1. tetragonal SbScY in #129, (100) slab, 10.7 Å thick film: MS-PBEl density of states within about 0.2 eV of the Fermi level 1.083 states/eV per atom
2. monoclinic AsRuTe in #14, (001) slab, 11.7 Å thick film: DFT-r2SCAN mean distance to the nearest neighbour 2.465 Å, distance between the film's outermost nuclei 10.26 Å, shortest distance between two atoms 2.332 Å
3. trigonal HfSe6TaZr in #156, Nb atom occupying a Ta lattice site, substituted fraction x = 1/4: rVV10 substitution energy -0.2 eV
4. hexagonal CoCrGe in #194, Si atom occupying a Ge lattice site, substituted fraction x = 1/12: r²SCAN+rVV10 substitution energy -0.6 eV